Simulation summary

crystal; system; method; remark; result
amorphous In-Ga-Zn oxide (In:Ga:Zn = 10:1:1); "In atom (bonded to 5 O; 3.16 Å from the defect) at an O vacancy (charge +2; the missing O was bonded to 3 In; nearest metals In at 1.8 Å, In at 2.4 Å, In at 2.5 Å, In at 3.2 Å and In at 3.3 Å)"; LAK on r2SCAN geometries; "such values missed their lab check, which had only other elements; a learned potential made the glass"; ¹¹⁵In quadrupolar coupling constant C_Q 286 MHz
a-In–Ga–Zn–O with cation ratio In:Ga:Zn = 2:3:1; "In atom (bonded to 5 O; to 6 O without the defect; 2.36 Å from the defect) at an O vacancy (charge +2; the missing O was bonded to 4 In; nearest metals In at 2.0 Å, In at 2.3 Å, In at 2.3 Å, In at 2.4 Å and Ga at 3.8 Å)"; LAK on r2SCAN geometries; "such values missed their lab check, which had only other elements; a learned potential made the glass; includes a lasting rearrangement of the glass"; ¹¹⁵In quadrupolar coupling constant C_Q -187 MHz
a-In–Ga–Zn–O with cation ratio In:Ga:Zn = 1:1:4; "In atom (bonded to 6 O; 3.64 Å from the defect) at an O vacancy (charge +2; the missing O was bonded to 1 Ga and 3 Zn; nearest metals Ga at 1.8 Å, Zn at 2.0 Å, Zn at 2.3 Å, Zn at 2.5 Å and Ga at 2.9 Å)"; LAK on r2SCAN geometries; "such values missed their lab check, which had only other elements; a learned potential made the glass"; ¹¹⁵In quadrupolar coupling constant C_Q -228 MHz
amorphous In-Zn oxide (In:Zn = 2:1); "In atom (bonded to 6 O; to 4 O without the defect; 3.90 Å from the defect) at an O vacancy (charge +2; the missing O was bonded to 3 In; nearest metals In at 2.0 Å, In at 2.5 Å, In at 3.4 Å, In at 3.5 Å and In at 3.7 Å)"; LAK on r2SCAN geometries; "such values missed their lab check, which had only other elements; a learned potential made the glass"; ¹¹⁵In quadrupolar coupling constant C_Q 251 MHz
amorphous In2O3; "In atom (neighbours O at 2.09, 2.23, 2.24, 2.34 and 2.58 Å; H at 1.83 Å; nearest metal In at 3.19 Å; 1.83 Å from the defect) at an O vacancy with one H 3.3 Å away (charge -1; as H on metal; the missing O was bonded to 3 In; the metals nearest to the vacant site are In at 1.4 Å, In at 1.9 Å, In at 2.3 Å, In at 3.1 Å and In at 3.8 Å)"; LAK on r2SCAN geometries; "such values missed their lab check, which had only other elements; a learned potential made the glass; metals trap two of the electrons, and in HSE06 such forms are almost never as stable as charge +1; the sign means little, as η is near 1"; "¹¹⁵In quadrupolar coupling constant C_Q 319 MHz; quadrupolar asymmetry parameter ηQ 0.90"
amorphous In-Zn-O with In:Zn = 1:2; In atom (bonded to 6 O at 2.15 to 2.27 Å), defect-free, melt-quenched sample 7; r2SCAN meta-GGA; "such values missed their lab check, which had only other elements; a learned potential made the glass"; "¹¹⁵In quadrupolar coupling constant C_Q 88 MHz; quadrupolar asymmetry parameter ηQ 0.40"
a-In–Ga–Zn–O with cation ratio In:Ga:Zn = 3:1:1; In atom (bonded to 6 O at 2.12 to 2.31 Å), defect-free, melt-quenched sample 5; HSE06 on r2SCAN geometries; "such values missed their lab check, which had only other elements; a learned potential made the glass"; ¹¹⁵In quadrupolar coupling constant C_Q 181 MHz
amorphous In-Ga oxide (In:Ga = 1:2); In atom (bonded to 5 O at 2.01 to 2.56 Å), defect-free, quenched sample 5; r2SCAN meta-GGA; "such values missed their lab check, which had only other elements; a learned potential made the glass"; "¹¹⁵In quadrupolar coupling constant C_Q 390 MHz; quadrupolar asymmetry parameter ηQ 0.41"
amorphous In-Ga-O with In:Ga = 3:1; In atom (bonded to 6 O at 2.14 to 2.40 Å), defect-free, melt-quenched sample 5; r2SCAN meta-GGA; "such values missed their lab check, which had only other elements; a learned potential made the glass"; "¹¹⁵In quadrupolar coupling constant C_Q 75 MHz; quadrupolar asymmetry parameter ηQ 0.86"
amorphous In-Zn oxide (In:Zn = 5:1); "In atom (bonded to 6 O; 2.73 Å from the defect) at interstitial H (charge +1; as a hydroxyl; nearest metals Zn at 2.5 Å, In at 2.6 Å, In at 2.7 Å, In at 2.9 Å and In at 3.1 Å)"; HSE06 on r2SCAN geometries; "such values missed their lab check, which had only other elements; a learned potential made the glass"; ¹¹⁵In quadrupolar coupling constant C_Q 368 MHz
amorphous In-Ga oxide (In:Ga = 2:1); In atom (bonded to 5 O at 2.12 to 2.25 Å), defect-free, quenched sample 3; HSE06 on r2SCAN geometries; "such values missed their lab check, which had only other elements; a learned potential made the glass; the sign means little, as η is near 1"; ¹¹⁵In quadrupolar coupling constant C_Q -170 MHz
amorphous In-Ga oxide (In:Ga = 1:1); "In atom (with a share of the trapped electrons; neighbours O at 2.08, 2.10, 2.15 and 2.20 Å; nearest metal In at 2.77 Å; 2.77 Å from the defect) at interstitial H (charge -1; as a hydroxyl; nearest metals Ga at 2.5 Å, In at 2.5 Å, In at 2.7 Å, In at 2.7 Å and In at 2.8 Å)"; LAK on r2SCAN geometries; "such values missed their lab check, which had only other elements; a learned potential made the glass; it may ionize in a larger cell; metals trap two of the electrons, and in HSE06 such forms are almost never as stable as charge +1; includes a lasting rearrangement of the glass"; "¹¹⁵In quadrupolar coupling constant C_Q -271 MHz; quadrupolar asymmetry parameter ηQ 0.79"
amorphous InGaZnO4 (cooled at 270 K/ps); "In atom (bonded to 6 O; 3.97 Å from the defect) at an O vacancy holding one H (charge -1; as H on metal; the missing O was bonded to 1 In, 1 Ga and 2 Zn; nearest metals Ga at 1.7 Å, Zn at 1.9 Å, In at 2.1 Å, Zn at 2.2 Å and Zn at 3.4 Å)"; HSE06 on r2SCAN geometries; "such values missed their lab check, which had only other elements; a learned potential made the glass; metals trap two of the electrons, and in HSE06 such forms are almost never as stable as charge +1"; ¹¹⁵In quadrupolar coupling constant C_Q -233 MHz
amorphous In-Zn-O with In:Zn = 1:1; "In atom (bonded to 6 O; 3.55 Å from the defect) at an O vacancy (charge +2; the missing O was bonded to 2 In and 2 Zn; nearest metals In at 2.4 Å, In at 2.7 Å, Zn at 2.7 Å, Zn at 2.7 Å and Zn at 2.7 Å)"; HSE06 on r2SCAN geometries; "such values missed their lab check, which had only other elements; a learned potential made the glass"; ¹¹⁵In quadrupolar coupling constant C_Q -218 MHz
amorphous In-Ga-Zn oxide (In:Ga:Zn = 5:1:3); "In atom (bonded to 5 O; to 6 O without the defect; 2.67 Å from the defect) at interstitial H (charge -1; as a hydroxyl; nearest metals Ga at 2.3 Å, Zn at 2.4 Å, In at 2.7 Å, Zn at 2.8 Å and In at 2.9 Å)"; r2SCAN meta-GGA; "such values missed their lab check, which had only other elements; a learned potential made the glass; it may ionize in a larger cell; metals trap two of the electrons, and in HSE06 such forms are almost never as stable as charge +1; includes a lasting rearrangement of the glass; the sign means little, as η is near 1"; "¹¹⁵In quadrupolar coupling constant C_Q 192 MHz; quadrupolar asymmetry parameter ηQ 0.98"
amorphous In-Ga-Zn oxide (In:Ga:Zn = 2:1:2); "In atom (bonded to 6 O; 3.91 Å from the defect) at an O vacancy holding two H (charge 0; as two H on metals; the missing O was bonded to 2 In and 1 Zn; nearest metals Zn at 2.0 Å, In at 2.1 Å, Zn at 2.9 Å, In at 3.1 Å and Zn at 3.4 Å)"; HSE06 on r2SCAN geometries; "such values missed their lab check, which had only other elements; a learned potential made the glass; includes a lasting rearrangement of the glass"; ¹¹⁵In quadrupolar coupling constant C_Q 350 MHz